Calculated properties

According to HSE06, orthorhombic PtGeS (Pca2₁) (temperature: 300) has a κ_L along c at 300 K (HSE06, phonon BTE) of 31.20 W/m·K.